Calculations on SrHgHfZrO6 [Pc] (temperature: 300) with Boltzmann equation in the hybrid HSE06 yield a mean lattice thermal conductivity at 300 K by the Boltzmann equation in HSE06 of 2.13 W/(m K), a lattice thermal conductivity in its worst direction at 300 K by the Boltzmann equation in HSE06 of 1.87 W/(m K), a ratio of the best direction's lattice thermal conductivity to the worst's at 300 K by the Boltzmann equation in HSE06 of 1.23, a mean width of the phonons, as a share of their frequency, in HSE06 at 300 K of 3.3 % and a share of the lattice thermal conductivity that is tunnelling between modes at 300 K by the Boltzmann equation in HSE06 of 22.17 %. Calculations on the strontium copper oxide SrCu$_2$O$_2$ [No. 141] (temperature: 300) with Boltzmann equation in the hybrid HSE06 yield a mean lattice thermal conductivity at 300 K by the Boltzmann equation in HSE06 of 2.44 W/(m K), a lattice thermal conductivity in its worst direction at 300 K by the Boltzmann equation in HSE06 of 2.38 W/(m K), a ratio of the best direction's lattice thermal conductivity to the worst's at 300 K by the Boltzmann equation in HSE06 of 1.08, a mean width of the phonons, as a share of their frequency, at 300 K by the Boltzmann equation in HSE06 of 6.85 % and a share of the lattice thermal conductivity that is tunnelling between modes at 300 K by the Boltzmann equation in HSE06 of 14.34 %. With Boltzmann equation in the hybrid HSE06, we obtain for WOF$_2$ [No. 87] (temperature: 300) (remark: without scattering by spins) a mean lattice thermal conductivity at 300 K by the Boltzmann equation in HSE06 of 11.21 W/(m K), a lattice thermal conductivity in its worst direction at 300 K by the Boltzmann equation in HSE06 of 8.47 W/(m K) and a ratio of the best direction's lattice thermal conductivity to the worst's at 300 K by the Boltzmann equation in HSE06 of 1.97. With Boltzmann equation in the hybrid HSE06, we obtain for the lanthanum magnesium hafnium oxide La$_2$MgHfO$_6$ [No. 14] (temperature: 300) a mean lattice thermal conductivity at 300 K by the Boltzmann equation in HSE06 of 3.76 W/(m K), a lattice thermal conductivity in its worst direction at 300 K by the Boltzmann equation in HSE06 of 3.27 W/(m K), a ratio of the best direction's lattice thermal conductivity to the worst's at 300 K by the Boltzmann equation in HSE06 of 1.27, a mean width of the phonons, as a share of their frequency, in HSE06 at 300 K of 2.8 % and a share of the lattice thermal conductivity that is tunnelling between modes at 300 K by the Boltzmann equation in HSE06 of 11.21 %. Calculations on BeLi$_2$GeS$_4$ [No. 82] (temperature: 300, grain: 20) with Boltzmann equation in the hybrid HSE06 yield a mean lattice thermal conductivity at 300 K by the Boltzmann equation in HSE06 of 14.11 W/(m K), a lattice thermal conductivity in its worst direction at 300 K by the Boltzmann equation in HSE06 of 12.89 W/(m K), a ratio of the best direction's lattice thermal conductivity to the worst's at 300 K by the Boltzmann equation in HSE06 of 1.28, a mean width of the phonons, as a share of their frequency, at 300 K by the Boltzmann equation in HSE06 of 0.90 %, a share of the lattice thermal conductivity that is tunnelling between modes at 300 K by the Boltzmann equation in HSE06 of 1.00 % and a mean lattice thermal conductivity in HSE06 at 300 K in grains of 20 nm of 3.5 W/(m K). With Boltzmann equation in the hybrid HSE06, we obtain for rock-salt YN (temperature: 300) a mean lattice thermal conductivity at 300 K by the Boltzmann equation in HSE06 of 21.35 W/(m K), a lattice thermal conductivity in its worst direction at 300 K by the Boltzmann equation in HSE06 of 21.35 W/(m K), a ratio of the best direction's lattice thermal conductivity to the worst's at 300 K by the Boltzmann equation in HSE06 of 1.00, a mean width of the phonons, as a share of their frequency, at 300 K by the Boltzmann equation in HSE06 of 1.76 % and a share of the lattice thermal conductivity that is tunnelling between modes at 300 K by the Boltzmann equation in HSE06 of 0.75 %.